- MgBaPH [P6₃mc]: r2SCAN meta-GGA frequency of the lowest Γ-point optical mode (negative values denote imaginary frequencies) 67.72 1/cm, direction-averaged optical dielectric constant 6.071, static refractive index n(0) averaged over directions 2.464
- GaZn₂SrSi [I4mm], uniaxial strain ε = +2.4% along [100]: r2SCAN meta-GGA frequency of the lowest Γ-point optical mode (negative values denote imaginary frequencies) 73.64 1/cm
- SnGeSe₄ [Cmmm]: DFT (PBEsol) frequency of the lowest Γ-point optical mode (negative values denote imaginary frequencies) -77.02 1/cm
- W₂V₅Zr [I4/mmm]: DFT (PBEsol) frequency of the lowest Γ-point optical mode (negative values denote imaginary frequencies) 131.7 1/cm, ab-plane electron-phonon resistivity at 300 K 25.20 μΩ-cm, c-axis resistivity due to electron-phonon scattering at 300 K 25.18 μΩ-cm, λ 1.145, electron mean free path λ (300 K) 2.119 nm